| Formula | Space group | Functional | Remark | K<sub>0</sub> [GPa] |
|---|---|---|---|---|
| NbPtZn | #63 | MACE-MPA-0 (machine-learned potential) | doubtful: it relaxed to a cell whose proportions differ from the given one's by over 8% | 180 |
| RbCdIrCl<sub>6</sub> | #149 | MACE-MPA-0+D3(BJ) (machine-learned potential) | - | 16 |
| Hf<sub>3</sub>TaBi<sub>2</sub>P<sub>2</sub> | #156 | PET-OMAD-S (machine-learned potential) | - | 124 |
| BAl6Sb6As | R3m | PET-OMAD-S (machine-learned potential) | - | 55 |
| MnHfCl6 | R-3 | PBEsol | - | 22 |
| K<sub>4</sub>Na<sub>3</sub>AgO<sub>4</sub> | #121 | PBEsol | - | 43 |
| Cd6Se3TeS2 | P31m | Stillinger-Weber (force field) | - | 54 |
| Ca<sub>2</sub>IrPtN<sub>2</sub> | #47 | SevenNet-l3i5 (machine-learned potential) | - | 90 |
| CaMn<sub>2</sub>NP | #63 | r2SCAN | doubtful | 91 |
| Ta<sub>2</sub>Ti<sub>4</sub>C<sub>3</sub> | #156 | SevenNet-0 (machine-learned potential) | - | 164 |
| MgCd<sub>5</sub>Se<sub>4</sub>Te<sub>2</sub> | #157 | PBEsol | - | 47 |
| SrBaAgBi | #216 | PBEsol | - | 33 |
| HfSiGe<sub>2</sub>O<sub>8</sub> | #10 | PET-OMat-S (machine-learned potential) | - | 219 |
| AuCu2 | Immm | PBEsol | - | 170 |
| MgCuZn<sub>2</sub>Se<sub>4</sub> | #121 | PBEsol | - | 62 |
| NiAl<sub>7</sub> | #225 | PET-OMat-S (machine-learned potential) | - | 90 |